First-principles data

* Ba₂In (Pnma, no. 62): DFT-r2SCAN indium electric field gradient (V_zz) 5.87 ×10²¹ V/m², asymmetry parameter of the electric field gradient at In 0.75, In quadrupolar coupling magnitude 110 MHz, maximum indium nuclear quadrupole resonance (NQR) frequency 17.4 MHz
* Mn₂RuIr (P4/mmm, no. 123): DFT-r2SCAN ρλ along the worst axis 12.3 ×10⁻¹⁶ Ω m²